First-principles data

trigonal ZrHf2C3 in P-3m1, No. 164, (10-10) face, 8.6 Å film / optB88-vdW (remark: doubtful: it includes the strain energy of another functional's geometry) / surface energy 4.1 J/m²
RuTiO4 in Cmmm, (010) surface, 10.0 Å film / CHGNet 0.3.0 (machine-learned potential) / surface energy 0.5 J/m²
trirutile zinc antimonate, (001) face, 9.3 Å film / DFT-PBEsol / surface energy 2.0 J/m²
orthorhombic SnAg2BaSe4 in I222, No. 23, (010) face, 3.9 Å film / r2SCAN+rVV10 (remark: doubtful: it includes the strain energy of another functional's geometry) / surface energy 0.4 J/m²
orthorhombic cesium triiodide in Pnma, No. 62, (001) face, 15.7 Å film / DFT-PBE / surface energy 0.1 J/m²
cubic ReSTe in F-43m, No. 216, (001) face, 10.0 Å film / DFT-PBE (remark: doubtful: it includes the strain energy of another functional's geometry) / surface energy 0.5 J/m²
Na3As-type sodium phosphide, (0001) face, 4.4 Å film / DFT (LDA) / surface energy 0.5 J/m²
HgTe in F-43m, (110) surface, 11.5 Å film / DFT (LDA) (remark: doubtful: it includes the strain energy of another functional's geometry) / surface energy 0.3 J/m²
hcp Al in P63/mmc, (10-10) surface, 7.4 Å film / revPBE+D3(BJ) / surface energy 1.4 J/m²; vs experiment: Al (Fm-3m): mean surface energy = 1.14 J/m² (at 23-32% of melting temperature, possibly oxidized surface, void annealing)
monoclinic chromium(II) fluoride in P21/c, No. 14, (010) face, 4.6 Å film / PET-OMat-S (machine-learned potential) / surface energy 0.7 J/m²
OsS2 in Pnnm, (100) surface, 18.0 Å film / DFT-PBEsol / surface energy 2.4 J/m²
Ta2W2Mo3 in C2/m, (110) surface, 13.1 Å film / EAM (force field) / surface energy 2.6 J/m²
NaCl-type scandium monoselenide, (001) face, 5.4 Å film / DFT-PBEsol / surface energy 0.4 J/m²
trigonal Zn2SrAs2 in P-3m1, No. 164, (11-20) face, 4.3 Å film / DFT-PBE / surface energy 0.5 J/m²
orthorhombic VTa2C3 in Immm, No. 71, (001) face, 9.2 Å film / DFT-PBE (remark: doubtful: it includes the strain energy of another functional's geometry) / surface energy 3.4 J/m²
orthorhombic HZO in Pmmn, No. 59, (010) face, 3.6 Å film / DFT-PBEsol / surface energy 1.0 J/m²